{"compound": "one Cu adatom on Cu(111) with substitutional In at x = 0.25 in the first atomic layer", "method": "GGA-PBEsol", "remark": "not checked against measurements; the added element's arrangement is assumed", "hopping diffusion barrier in the easiest direction [eV]": 0.494, "barrier for exchange with a surface atom [eV]": 0.869}